Calculated properties

Calculations on As₂PS₆ (P-31m) with rev-vdW-DF2 (remark: doubtful: the cell and its end members may not have kept one structure) yield an energy of mixing from AsS2 and PS2 in the P-3m1 structure of -24.20 meV/atom.